Calculated properties

| Crystal | Case | Method | ⟨d$_{NN}$⟩ [angstrom] | Thickness t measured between outermost atomic centres [angstrom] | Distance from a substituted site to the nearest host atom in the film [angstrom] |
|---|---|---|---|---|---|
| Cu$_{2}$RhMg$_{3}$ | thin (110)-oriented layer, approximately 9 Å thick, with Zn on the outermost Mg sites | GGA-PBEsol | 2.529 | 6.648 | 2.425 |